{"compound": "Zn2Ni2O5", "space_group": "Cm", "method": "r2SCAN+U", "remark": "the magnetic order is undecided", "magnetic moment [μB per atom]": 0.14}